PBE run on stannite copper cadmium germanium selenide [I4̄2m], (100) surface, 5.7 Å film (remark: doubtful: it includes the strain energy of another functional's geometry) finished: specific surface energy = 0.66 J m-2
PBE run on monoclinic rhodium silicide (RhSi) [P2₁/c], (001) surface, 10.2 Å film finished: electronic DOS in a window of about ±0.2 eV centered on the Fermi energy = 0.331 states/eV per atom
PBEsol run on tetragonal AuPtTi₂ [P4/mmm], (110) surface, 8.0 Å film finished: mean NN distance = 2.684 Å, film thickness (nucleus to nucleus) = 6.124 Å, smallest interatomic separation = 2.610 Å
PET-OMat-S (machine-learned potential) run on trigonal MoTaN₂ [P3̄m1], neutral Ta antisite on the Mo site, 36-atom cell, from the pure elements finished: energy of formation = -1.14 eV
PBEsol run on monoclinic aluminum selenide (Al₂Se₃) [Cc], neutral Se monovacancy (site 1 of 3), 30-atom cell, Al-rich finished: energy of formation = 0.63 eV
PW91 run on hexagonal CuPt [P6̄m2], (112̄0) surface, 5.5 Å film (remark: doubtful: it includes the strain energy of another functional's geometry) finished: specific surface energy = 2.08 J m-2
PBE+D3(BJ) run on trigonal ordered HfSe₁.₂Te₀.₈ [P3m1], In incorporated on the Hf sublattice (site 5 of 5), 6.67% In finished: electronic DOS in a window of about ±0.4 eV centered on the Fermi energy = 0.231 states/eV per atom
PET-OMAD-S (machine-learned potential) run on Nb3In [Pm-3n], neutral B interstitial, 32-atom cell, In-rich finished: energy of formation = 1.42 eV
PBEsol run on K2MoCl6 [Fm-3m], (111) surface, 11.2 Å film finished: magnetic moment = 0.22 μB/atom
PBEsol run on Sn3Pb5S2Se2Te4 [P1] finished: enthalpy of formation = -0.41 eV per atom
r2SCAN run on LuRuB4 [Pbam], (010) surface, 5.7 Å film finished: WF = 4.40 eV
PBE+rVV10L run on monoclinic ordered Sn₀.₁₂₅Ge₀.₁₂₅Si₀.₇₅C [Cm] (remark: doubtful) finished: electron band mass = 0.31 mₑ
LDA run on orthorhombic calcium stannate, (001) surface, 5.6 Å film finished: theoretical smallest valence-to-conduction band gap at the same k-point = 1.802 eV
PBEsol run on monoclinic ordered Sn₁.₅Ge₁.₅N₄ [Pm] finished: theoretical maximum gap around the Fermi energy = 0.710 eV, theoretical energy separation between the highest filled and lowest empty states = 0.710 eV
HSE06@PBE run on disilicon dinitride oxide (Si₂N₂O), film with its surfaces parallel to the (010) planes, about 8 Å thick, with As for the outermost N finished: electron affinity (EA) = 3.67 eV
HSE06@PBE run on zinc-blende gallium phosphide [F4̄3m], (110) surface, 11.6 Å film finished: theoretical E_gap = 1.75 eV; vs expt.: bulk GaP (zincblende, F-43m): band gap = 2.25 eV (300 K)
MACE-MPA-0 (machine-learned potential) run on orthorhombic TlCsP₂S₆ [Imm2] finished: volume = 30.5 Å³/atom
LAK run on NaLaO2 [I41/amd], (110) surface, 10.2 Å film (remark: doubtful: it includes the strain energy of another functional's geometry) finished: specific surface energy = 1.35 J m-2
PET-OMat-S (machine-learned potential) run on Cs3K2Cl5 [P4/mmm], (110) surface, 11.5 Å film finished: specific surface energy = 0.13 J m-2
LDA run on wurtzite cadmium selenide [P6₃mc] finished: theoretical smallest valence-to-conduction band gap at the same k-point = 0.292 eV; vs expt.: band gap = 1.7 eV (hexagonal)
mBJ run on trigonal ordered Mg₀.₅Cd₀.₂₅Zn₀.₂₅Te [P3m1], In incorporated on the Zn sublattice, 1 in 4 (remark: doubtful: the moment doesn't fit the electron count, so bands are partly filled on this k-mesh) finished: total magnetization of the cell = 0.556 μB, largest local spin magnetic moment μ_spin = 0.160 μB
r2SCAN+rVV10 run on monoclinic ordered PbSn₂S₁.₅Se₁.₅ [Pm], P incorporated on the Se sublattice (site 1 of 3), 1 in 6 (remark: doubtful) finished: substitution energy = 1.17 eV
PBEsol run on orthorhombic TaLaN₂O [Fmmm] finished: enthalpy of formation = -2.10 eV per atom
LDA run on rhombohedral AuAg₃S₂ [R32], (0001) surface, 5.5 Å film finished: electron affinity (EA) = 5.14 eV